{"compound": "Ga-doped cubic ZnS (F-43m) with 6.25% of the Zn sites substituted (1.6×10²¹ cm⁻³)", "system": "non-SOC calculation, ordered array of neutral impurities, host at its undoped r2SCAN lattice constants", "method": "TASK on r²SCAN geometries", "remark": "not checked against measurements; one dopant per cell can't show mixed charge states", "number of free carriers per dopant atom in the host bands": 0.00}